compound & space group & method & aggregate compressional wave velocity V$_P$ [km/s] & polycrystalline transverse sound velocity [km/s] & θ$_D$ from elastic constants [K] \\
\hline
Sn$_2$AuAg$_3$Pd$_6$ & Cm & DFT-PBEsol & 4.310 & 2.024 & 268.7 \\
AgCd$_2$Fe & P4/mmm & DFT-r2SCAN & 3.559 & 1.409 & 183.2 \\